Simulation summary

* Ti(CH3NCH2)(N(CH3)2) adsorbed on Si/Ti-terminated Ti5Si3(0001): rev-vdW-DF2 (remark: the program warned about an electronic state) d_max(C-N) within the adsorbate 1.48 Å
* Al(CH3CH(CH2)CH3)(iPr-amd) adsorbed on Al-terminated Ni2Al3(10-11), iPr-amd: N,N'-diisopropylacetamidinate: rev-vdW-DF2 d_max(C-N) within the adsorbate 1.57 Å
* Hf(CH3NCH2)(N(CH3)2)2Cp adsorbed on Hf/N-terminated HfN(100): rev-vdW-DF2 (remark: some starts fell apart, so it may be short-lived) d_max(C-N) within the adsorbate 1.47 Å, longest intra-adsorbate C-C bond length 1.46 Å